DFT results

According to r2SCAN+rVV10 with HSE06 band edges, P63/mmc Ta3AlC2 (0001) on top of R-3c AlF3 (0001) (remark: this method failed a lab check: a barrier's change between two metals on one substrate) has an electron Schottky barrier of 2.47 eV and a hole Schottky barrier of 8.27 eV.
At the r2SCAN+rVV10 level, the I41/amd Sn (100)/I-42d ZnGeAs2 (101) interface (remark: this method failed a lab check: work of separation) shows a work per unit area to separate the interface into two free surfaces of 0.635 J/m2.